Computed values

Crystal; Space group; System; Theory; Remark; Result
HfZrO4; Pc; Ga on Hf's site next to Sr on Hf's site, polar orthorhombic phase, Hf and Zr in alternate (001) planes, charge -3, atom: Sr with 8 O at 2.34 to 3.10 Å, part of the defect; r²SCAN ΔSCF; such values missed their lab check, which had only other elements; "core-level Sr 3d binding-energy shift (relative to Sr on Hf's site at charge -2) 0.16 eV; initial-state part of the Sr 3d shift (relative to Sr on Hf's site at charge -2) 0.16 eV; final-state (screening) part of the Sr 3d shift (relative to Sr on Hf's site at charge -2) 0.00 eV"
monoclinic ZrO2; -; (Sr_Zr–Cl_O) defect complex, charge -1, on the O site with 3 Zr at 2.05 to 2.16 Å, atom: Sr with 6 O at 2.29 to 2.51 Å and 1 Cl at 2.75 Å, part of the defect; PBEsol ΔSCF on r²SCAN geometries; such values missed their lab check, which had only other elements; core-level Sr 3d binding-energy shift (relative to Sr on Zr's site at charge -2) 0.47 eV